Computed values

compound & symmetry & system & method & remark & result \\
\hline
PtNiW$_2$ & #47 & on the lattice of W2RuPt & PBEsol & - & DOS near E$_F$ (about ±0.2 eV) 0.895 states/eV per atom; average v$_F$ 3.067 10⁵ m/s; direction-averaged ω$_p$ 4.742 eV; bulk resistivity × MFP, directional mean 9.574 10⁻¹⁶ Ω m² \\
GaPdNb & #187 & - & r²SCAN+SOC & - & V/N 15.7 Å3/atom \\
CuAgBa$_2$ & #160 & -1% biaxial strain in the (11-20) plane & PBEsol & without LO-TO splitting & highest phonon wavenumber at q = 0 (without LO–TO splitting) 156 cm-1 \\
SrRhP & P-6m2 & - & PBEsol & - & wavenumber of the lowest-lying optical phonon at the Brillouin zone centre (negative if imaginary) 106.5 cm-1 \\
SICl & P1 & on the lattice of SeICl & SevenNet-l3i5+D3(BJ) (machine-learned potential) & without LO-TO splitting & highest phonon wavenumber at q = 0 (without LO–TO splitting) 432 cm-1 \\
YSc2In3S6 & C2/m & on the lattice of YSc2In3Se6 & B1WC & - & calculated smallest direct gap 1.971 eV \\
HgGa$_3$Ni$_2$Co$_2$ & #69 & - & r²SCAN & - & V/N 12.9 Å3/atom \\
Cu3Au-type Ir$_3$Ta & - & at 4 GPa & HISS & - & calculated E$_{gap}$ 0.00 eV \\